Compound; System; Method; Remark; ¹⁷O quadrupole coupling constant (C_Q) [MHz]
amorphous In-Ga-Zn oxide (In:Ga:Zn = 2:1:2); O atom (bonded to 1 Ga and 3 Zn at 1.81 to 2.07 Å), defect-free, quenched sample 1; r²SCAN with semicore states; "such values missed their lab check; a learned potential made the glass"; 2.64
non-crystalline In–Ga–Zn oxide with [In]:[Ga]:[Zn] = 2:2:1; "O atom (bonded to 2 Ga and 1 Zn; 3.09 Å from the defect) at interstitial H (charge -1; as a hydroxyl; nearest metals Ga at 2.3 Å, Ga at 2.8 Å, In at 2.9 Å, Zn at 2.9 Å and In at 3.3 Å)"; LAK on r²SCAN geometries; "such values missed their lab check; a learned potential made the glass; metals trap two of the electrons, and in HSE06 such forms are almost never as stable as charge +1; includes a lasting rearrangement of the glass"; 4.70
low-density amorphous InGaZnO₄ (5.24 g/cm³); O atom (bonded to 2 In and 1 Zn at 1.86 to 2.06 Å), defect-free, melt-quenched sample 1; LAK on r²SCAN geometries; "such values missed their lab check; a learned potential made the glass"; 2.75
a-GaZnO (Ga:Zn = 1:5); "O atom (bonded to 4 Zn; 2.61 Å from the defect) at an O vacancy holding one H (charge -1; as H on metal; the missing O was bonded to 2 Ga and 1 Zn; nearest metals Ga at 1.7 Å, Zn at 1.8 Å, Ga at 2.5 Å, Zn at 3.1 Å and Zn at 3.3 Å)"; LAK on r²SCAN geometries; "such values missed their lab check; a learned potential made the glass; metals trap two of the electrons, and in HSE06 such forms are almost never as stable as charge +1; the sign means little, as η is near 1"; -1.67
non-crystalline In–Ga–Zn oxide with [In]:[Ga]:[Zn] = 1:2:1; "O atom (bonded to 2 In, 1 Ga and 1 Zn; 3.90 Å from the defect) at interstitial H (charge +1; as a hydroxyl; nearest metals Ga at 2.4 Å, Zn at 2.7 Å, In at 2.7 Å, Ga at 2.8 Å and In at 3.0 Å)"; HSE06 on r²SCAN geometries; "such values missed their lab check; a learned potential made the glass"; -1.96
non-crystalline In–Ga–Zn oxide with [In]:[Ga]:[Zn] = 5:1:6; "O atom (bonded to 1 In and 3 Zn; 3.08 Å from the defect) at an O vacancy holding one H (charge -1; as H on metal; the missing O was bonded to 2 In and 2 Zn; nearest metals Zn at 1.8 Å, In at 2.0 Å, Zn at 2.3 Å, In at 2.7 Å and In at 3.7 Å)"; HSE06 on r²SCAN geometries; "such values missed their lab check; a learned potential made the glass; it may ionize in a larger cell; metals trap two of the electrons, and in HSE06 such forms are almost never as stable as charge +1"; -1.62
amorphous In-Zn oxide (In:Zn = 1:1); O atom (bonded to 2 In and 1 Zn at 1.93 to 2.08 Å), defect-free, quenched sample 3; LAK on r²SCAN geometries; "such values missed their lab check; a learned potential made the glass"; 3.58
non-crystalline In–Ga–Zn oxide with [In]:[Ga]:[Zn] = 4:1:1; "O atom (bonded to 2 In and 2 Ga; 3.85 Å from the defect) at an O vacancy (charge +2; the missing O was bonded to 4 In; nearest metals In at 2.3 Å, In at 2.3 Å, In at 2.5 Å, In at 2.6 Å and Ga at 3.7 Å)"; HSE06 on r²SCAN geometries; "such values missed their lab check; a learned potential made the glass; the sign means little, as η is near 1"; -2.64